Calculated properties

* YPtZn [I4mm], (110) slab, 7.5 Å film: GGA-PBEsol work function 3.6 eV
* InTe [Fm-3m], neutral Te vacancy, 32-atom cell, In-rich: r²SCAN energy of formation 0.7 eV
* NbMoSe₄, 2D form: GGA-PBE work function 5.4 eV
* AuCuSn₂ [P3̄m1], (101̄0) slab, 14.7 Å film: GGA-PBE (remark: doubtful) average DOS within approximately ±0.2 eV of the Fermi level 0.386 states/eV per atom
* TaS2, sheet: RPBE work function 5.8 eV
* WMoGeSi₃ [Amm2], (010) slab, 6.8 Å film: GGA-PBEsol average distance from each atom to its closest neighbor 2.544 Å, film thickness t from the outermost nuclear positions 4.956 Å, minimum atomic pair distance r_min 2.474 Å
* MoTiC₂ [P6̄m2], (112̄0) slab, 7.1 Å film: r²SCAN surface energy σ 2.3 J/m²
* MgScSe2I [I-4m2], Zr substituting for Sc, 1 in 5: BLYP M_tot per cell 0.971 μB, maximum local spin moment 0.588 μB